DFT results

bare Rh(111), surface Rh atom (bonded to 9 Rh, and to Al of the adsorbate; level with the adsorbate-free surface's top heavy atom) beside intact adsorbed AlMe3, coverage 1.01 per nm² by r2SCAN ΔSCF on r2SCAN+rVV10 geometries (remark: its lab check passed, but had no case like this) => EB(Rh 3d5/2) (EF = 0, calibrated to one experimental line) 306.82 eV, XPS chemical shift of Rh 3d5/2 from the substrate component -0.40 eV, Rh 3d5/2 XPS shift due to initial-state effects, measured from the substrate's own peak -0.54 eV, screening component of the substrate-referenced rhodium 3d5/2 binding-energy shift 0.14 eV